A surface O atom (bonded to Si, and to Hf of the adsorbate; 0.4 Å below the adsorbate-free surface's top heavy atom) beside the adsorbed product of the step O-Hf(C5H5)(NMe2)2* + O3 → O-Hf(NMe2)2(C5H5O3)* (earlier: HfCp(NMe2)3 binds at O-H and loses NMe2 as HNMe2) on hydroxylated α-cristobalite SiO2(101) (single silanols, 4.9 OH/nm²) (at a coverage of 0.61/nm²) was studied in HSE06 ΔSCF on r2SCAN+rVV10 geometries (remark: its lab check passed, but had no case like this; the product may have lower forms), where its core-level O 1s binding energy (from the vacuum level of the adsorbate-free surface, calibrated to one measured line) equals 536.71 eV and its core-level O 1s binding-energy shift (relative to the substrate's own line) equals -1.24 eV.

Within HSE06 ΔSCF on r2SCAN+rVV10 geometries, a surface O atom (bonded to 2 Al, and to Al of the adsorbate; accepting an H bond from O; level with the adsorbate-free surface's top heavy atom; one of 2 alike) beside the adsorbed product of the step O-H* + O-AlMe2* → (O)2AlMe* + CH4 (earlier: AlMe3 monomer binds at O-H and loses Me as CH4) on hydroxylated (0001) surface of α-Al2O3 with a bridging OH density of 15.3 nm⁻² (at a coverage of 0.73/nm²) (remark: its lab check passed, but had no case like this; the product may have lower forms) is found to have a core-level O 1s binding energy (from the vacuum level of the adsorbate-free surface, calibrated to one measured line) of 533.84 eV and a core-level O 1s binding-energy shift (relative to the substrate's own line) of -0.32 eV.

An O atom (in C5MoO5; bonded to C; O-C 1.14 Å; one of 2 alike) of the adsorbed product of the step Mo(CO)6 → Mo(CO)5* + CO on hydroxyl-covered monoclinic HfO2(-111) with OH densities of 2.3 nm⁻² (terminal) and 2.3 nm⁻² (bridging) (at a coverage of 0.76/nm²) was studied in HSE06 ΔSCF on r2SCAN+rVV10 geometries (remark: its lab check passed, but had no case like this; the product may have lower forms), where its core-level O 1s binding energy (from the vacuum level of the adsorbate-free surface, calibrated to one measured line) equals 538.71 eV and its core-level O 1s binding-energy shift (relative to the substrate's own line) equals 3.51 eV.